Computed values

Cs$_{4}$Pb$_{4}$I$_{3}$Cl$_{9}$ (space group No. 6)
functional: r2SCAN
electron effective mass m*: 0.90 m₀

Cu$_{4}$Lu$_{4}$Se$_{7}$S (space group No. 44)
functional: WC
directionally averaged hole effective mass (harmonic mean): 1.178 m₀

InGaAlSb$_{3}$ (space group No. 8), under uniaxial strain of +3% in the [001] direction, other dimensions fixed
functional: HSE06
remark: without LO-TO splitting
highest-frequency Γ mode without LO–TO splitting: 304 cm^-1

ZrO$_{2}$ (space group No. 152)
functional: WC
remark: doubtful
directionally averaged hole effective mass (harmonic mean): 1.986 m₀

Fe5Pb (space group P4/mmm)
functional: LDA (VWN)
net magnetic moment μ: 2.1 Bohr magnetons per atom

HfSnW$_{2}$O$_{10}$ (space group No. 8)
functional: PBEsol
directionally averaged hole effective mass (harmonic mean): 2.770 m₀

AgCu$_{3}$ (space group No. 129)
functional: r2SCAN
density of states N(E) averaged over approximately E$_{F}$ ± 0.2 eV: 0.285 states/eV per atom

Fe$_{9}$Al$_{2}$Si (space group No. 164)
functional: PBEsol
c$_{13}$: 95.38 GPa
c$_{33}$: 379.7 GPa
c$_{44}$: 58.37 GPa
max. atomic spin moment m$_{s}$: 2.273 μB
Poisson's ratio (Voigt–Reuss–Hill average): 0.347
polycrystalline longitudinal sound velocity: 6.245 km/s

GaSiGe2C3N (space group Pm)
functional: RPA@r²SCAN
formation enthalpy: -0.1 eV per atom

Mg$_{2}$SiS$_{4}$ (space group No. 164)
functional: PBEsol
E$_{onset}$ (α = 10 μm⁻¹): 3.975 eV
reflectivity at 589 nm: 19.36 %
index of refraction n for 589 nm light: 2.571
k (589 nm): 0.000
index of refraction n for 193 nm light: 2.800
k (193 nm): 1.646

Y$_{6}$CoBiSb (space group No. 174), under biaxial strain of +1% in the (10$\bar{1}$0) plane
functional: PBEsol
cell volume per atom: 26 Å³/atom

wurtzite HgS (space group P63mc)
functional: r2SCAN
ΔE (vs. R3m phase): -0.04 meV/atom

Mg$_{2}$CdBN$_{3}$ (space group No. 194)
functional: PET-OMAD-S (machine-learned potential)
formation enthalpy: -0.6 eV per atom

C$_{48}$H$_{26}$N$_{20}$ (space group No. 2), P = 3 GPa
functional: HSE06+D3(BJ)
remark: doubtful: the gap is so narrow that the bands may be crossed or inverted
calculated minimum direct band gap: 0.236 eV

MgGa$_{2}$O$_{4}$ (space group No. 160)
functional: r2SCAN
cell volume per atom: 10 Å³/atom

NbMoTe$_{4}$ (space group No. 164), under biaxial strain of -1% in the (0001) plane
functional: GAM
density of states N(E) averaged over approximately E$_{F}$ ± 0.4 eV: 0.512 states/eV per atom